Calculated properties

AM05 predicts that Mg5Zr3Ta [Imm2, orthorhombic] (remark: doubtful: it includes the strain energy of another functional's geometry) has a mixing enthalpy with respect to I4/mmm Mg5Zr4 and I4/mmm Mg5Ta4 of 11.50 meV per atom.
optB88-vdW predicts that Mg5Zr2Ta2 [Immm, orthorhombic] (remark: doubtful: it includes the strain energy of another functional's geometry) has a mixing enthalpy with respect to I4/mmm Mg5Zr4 and I4/mmm Mg5Ta4 of 19.48 meV per atom.